Simulation summary

orthorhombic Br1 Ga1 S1 [No. 59] / PET-OMat-S+D3(BJ) (machine-learned potential) / heat of formation -0.82 eV atom⁻¹
orthorhombic Ag2 Pd1 Sn1 [No. 59] / PET-OMat-S (machine-learned potential) / heat of formation -0.20 eV atom⁻¹
NbMo2 [P-3m1] / revTPSS (remark: doubtful: it includes the strain energy of another functional's geometry) / heat of formation -0.07 eV atom⁻¹
α-PbO2-type GeO2 [No. 60] / rSCAN (remark: doubtful: it includes the strain energy of another functional's geometry) / heat of formation -1.81 eV atom⁻¹ [lab value: GeO2 (phase not stated): formation enthalpy = -580 kJ/mol (298 K)]
monoclinic Al2 As1 In3 Sb4 [No. 8] / PET-MAD-S 1.6 (machine-learned potential) / heat of formation -0.27 eV atom⁻¹
rhombohedral C1 Hf5 N4 [No. 166] / DFT-PBEsol / heat of formation -1.81 eV atom⁻¹
monoclinic Ge1 Li1 N3 Si1 [No. 8] / PET-OMAD-S (machine-learned potential) / heat of formation -0.87 eV atom⁻¹
monoclinic Ag3 Ni2 [No. 12] / revPBE (remark: doubtful: it includes the strain energy of another functional's geometry) / heat of formation 0.23 eV atom⁻¹
orthorhombic ordered Zr0.75Ti1.25N [No. 38] / DFT (r2SCAN) (remark: doubtful: it includes the strain energy of another functional's geometry) / heat of formation -1.41 eV atom⁻¹
trigonal S1 Te2 Zn3 [No. 156] / DFT-PBEsol / heat of formation -0.47 eV atom⁻¹
tetragonal H1 La1 O1 [No. 129] / DFT (LDA) (remark: doubtful: it includes the strain energy of another functional's geometry) / heat of formation -2.36 eV atom⁻¹
3R-MoS2 [R3m] / DFT (r2SCAN) (remark: doubtful: it includes the strain energy of another functional's geometry) / heat of formation -0.99 eV atom⁻¹ [lab value: MoS2 (P63/mmc): formation enthalpy = -275.4 kJ/mol (298 K)]
monoclinic C1 Li2 O3 [No. 12] / DFT-PBE (remark: doubtful: it includes the strain energy of another functional's geometry) / heat of formation -1.80 eV atom⁻¹ [lab value: C1 Li2 O3 (C2/c): formation enthalpy = -1215.9 kJ/mol (298 K)]
hexagonal Co1 P2 V1 [No. 194] / MACE-MPA-0 (machine-learned potential) / heat of formation -0.63 eV atom⁻¹
monoclinic Bi1 Sb5 Se3 Te6 [No. 8] / PET-OMAD-S+D3(BJ) (machine-learned potential) / heat of formation -0.20 eV atom⁻¹
InSb2Se4Br [C2/m] / PBE+D3(BJ) / heat of formation -0.46 eV atom⁻¹
Sb4Sn3Ge5 [P2] / PET-OMAD-S (machine-learned potential) / heat of formation 0.13 eV atom⁻¹
Fe2O3 [R-3c] / DFT-PBE / heat of formation -1.14 eV atom⁻¹ [lab value: formation enthalpy = -196.5 kcal/mol, or -1.704 eV/atom (hematite, 298 K)]
cristobalite-type AlPO4 [No. 82] / PBE+D3(BJ) (remark: doubtful: it includes the strain energy of another functional's geometry) / heat of formation -2.66 eV atom⁻¹ [lab value: AlPO4 (phase not stated): formation enthalpy = -1733.8 kJ/mol (single crystal, 298 K)]
SrZrO3 [Pnma] / DFT-PBE (remark: doubtful: it includes the strain energy of another functional's geometry) / heat of formation -3.41 eV atom⁻¹ [lab value: formation enthalpy = -1767.3 kJ/mol (298 K)]
monoclinic ordered NaCl0.6I0.4 [No. 12] / PW91 / heat of formation -1.75 eV atom⁻¹
rock-salt ScBi / DFT-PBEsol / heat of formation -0.74 eV atom⁻¹
In3Ga3As2P4 [Cm] / MACE-MPA-0 (machine-learned potential) / heat of formation -0.29 eV atom⁻¹
trigonal Al1 Ga3 H4 Si4 Sr4 [No. 156] / DFT (r2SCAN) / heat of formation -0.52 eV atom⁻¹
orthorhombic Nb1 O10 V3 [No. 38] / WC / heat of formation -2.42 eV atom⁻¹
TaNbVC2N [Pm] / DFT-PBEsol / heat of formation -0.44 eV atom⁻¹
monoclinic Ge4 Si4 Ta1 W3 [No. 8] / LAK (remark: doubtful: it includes the strain energy of another functional's geometry) / heat of formation -0.02 eV atom⁻¹
rhombohedral Cd1 Cl2 [No. 166] / vdW-DF-cx / heat of formation -1.33 eV atom⁻¹ [lab value: formation enthalpy = -391.5 kJ/mol (C19, 298.15 K)]
monoclinic Co3 Ir1 Mn4 Si4 [No. 6] / r²SCAN+rVV10 (remark: doubtful: it includes the strain energy of another functional's geometry) / heat of formation -0.48 eV atom⁻¹
Be2CdZnTeSe3 [Cm] / DFT-PBEsol / heat of formation -0.59 eV atom⁻¹
InGaAlAs3 [P3m1] / WC (remark: doubtful: it includes the strain energy of another functional's geometry) / heat of formation -0.29 eV atom⁻¹
orthorhombic Ge1 Te1 [No. 72], 2D sheet, 1 layer / rev-vdW-DF2 / heat of formation 0.13 eV atom⁻¹